{"compound": "triclinic Li2Ga2SeSTe2", "space_group": "P1, no. 1", "method": "GGA-PBEsol", "mean electron mass [m_e]": 0.24}